Compound & Case & Functional & Remark & Result \\
\hline
α-cristobalite SiO2(101) with a surface F concentration of 4.9 × 10¹⁴ atoms/cm² & etch step (*O)3SiF + H(g) → (*O)2SiF• + *OH (H• breaking the Si-O back bond, from the O side), cell area 1.63 nm² & HSE06-D3(BJ)//r²SCAN+rVV10 & this method missed its lab check on barriers; a lower path may exist; semilocal DFT tends to lower or remove radicals' barriers & E_act (adsorbed reactants → TS) 1.75 eV; relative TS energy (separated reactants = 0) 1.72 eV; reverse activation energy 0.66 eV; effective barrier (largest energy rise from an earlier to a later state along the pathway) 1.75 eV \\
otherwise hydrogen-terminated Ge(001) 2x1 surface & reaction PH2* + H* → PH* + H2(g) (elimination from an adsorbed fragment; the group's H leaves with the other site's H) at neighbouring atoms of two dimers in one row (Ge-PH2 and Ge-H), 2.56 nm² supercell & rev-vdW-DF2//r²SCAN+rVV10 & not checked against measurements; a spin crossing wasn't calculated & activation barrier 1.89 eV \\